{"compound": "O₂Si≡Si• centre near the SiO2/Si(110) interface", "system": "1.4 Å into the amorphous SiO2 from interface 1, total charge 0, reaction: among the atoms of Si• + H2S, a step that breaks S-H and forms Si-H", "method": "LC-ωPBE", "remark": "one path at one site in one model; the reactants have a lower arrangement; not checked against measurements", "EIS relative to neutral DB + H2S(g) [eV]": 0.75}